Calculated properties

crystal	symmetry	case	method	remark	surface energy σ [J m-2]
Ba₆Pt₂Rh (100) surface	Pnnm, no. 58	-	r2SCAN	-	0.43
As₇Ca₅Ni₉ (123̄0) surface	P6̄, no. 174	no spin	r2SCAN	perhaps lowered by a distortion	0.87
Ge₂Zr₃ (221) surface	P4/mbm, no. 127	-	r²SCAN+rVV10	-	2.09
CoHfSi (101) surface	Pnma, no. 62	-	r2SCAN	-	2.18
LaAuGe	P63mc	(10-12) surface	r2SCAN	-	0.99
GeK₂O₄Zn (012) surface	Pca2₁, no. 29	-	r2SCAN	-	0.64
H₄Li₃Rh (021) surface	Cmcm, no. 63	-	r2SCAN	-	0.54
Al₁₅O₄₀RhTi₈ (100) surface	Cm, no. 8	-	r2SCAN	-	1.05
LaRh₅Si₂ (001) surface	Immm, no. 71	-	r2SCAN	-	1.83
N₄Sc₃Ta (101̄0) surface	P6₃/mmc, no. 194	-	r²SCAN+rVV10	-	2.34
ZrCuSiAs-type AsLaOZn (103) surface	-	-	r2SCAN	may be polar	0.88
Co₁₃Fe₄Nd₂ (011̄2) surface	R3m, no. 160	-	r2SCAN	-	2.05
Cu₈Ga₇O₁₆Sc (010) surface	C2/m, no. 12	-	r2SCAN	-	1.02
K3BiTe3	P213	(310) surface	r2SCAN	-	0.24
BaGaAlSe4	P4/nbm	(100) surface	r²SCAN+rVV10	-	0.37
AgCl₆Cs₂Sb double perovskite (221) surface	Fm3̄m, no. 225	-	r²SCAN+rVV10	-	0.32
La₃Pt₄Zn₇ (201̄) surface	C2/m, no. 12	-	r2SCAN	-	1.06
BeHg₃Te₄ (100) surface	P4̄3m, no. 215	-	r2SCAN	-	0.16
IO₂PbSb (114) surface	I4mm, no. 107	-	r²SCAN+rVV10	-	0.43
Mg₃Pd₃Zn₂ (112) surface	Immm, no. 71	-	r2SCAN	-	1.27
La8Ir24AuGa15	Cmm2	(111) surface	r2SCAN	-	1.68
CoGa₂ (111) surface	P4/mmm, no. 123	-	r2SCAN	-	1.30
L21 AlNi₂V (110) surface	-	no spin	PBEsol	-	2.17
MoNbPtS₇ (100) surface	C2/m, no. 12	-	r²SCAN+D4	-	0.15
Ba7Ir6O19	C2/m	(111) surface	r2SCAN	-	0.84
rock salt LaO (100) surface	Fm3̄m, no. 225	-	r2SCAN	-	0.85
Ag₄Ba₄Ge₂Te₉ (110) surface	Pbam, no. 55	-	r2SCAN	-	0.38
CoPt₇ (211) surface	Fm3̄m, no. 225	-	r2SCAN	-	2.04
Rh	Fm-3m	(331) surface	r²SCAN+rVV10	-	3.03
MnPt₆Zn₅ (111) surface	Cmmm, no. 65	-	r2SCAN	-	1.82
Ca3Ag2Al7	R-3m	(02-21) surface	r2SCAN	-	0.98
BaNb3O7N	Cm	(010) surface	r2SCAN	-	0.98